Crystal  Space group  Method  Result
C16H16BLiO20  I-4  r2SCAN+rVV10  energy above the convex hull 187 meV atom⁻¹; cohesive energy 5.05 eV/atom; ρ<sub>calc</sub> 1.70 g cm⁻³
Y3Au4Al4  Immm  DFT (r2SCAN)  small-sphere absorption in water over the 400–700 nm range 24 μm²/μm³; small-sphere absorption in water over the 700–1350 nm range 6.3 μm²/μm³